Computed values

Compound	Space group	Functional	Nearest-neighbour bond length d(Mn–C) [angstrom]	Nearest-neighbour bond length d(Mo–C) [angstrom]	Nearest-neighbour bond length d(Mn–Al) [angstrom]
MoMnAlC	P-3m1	r²SCAN	2.00	2.11	2.70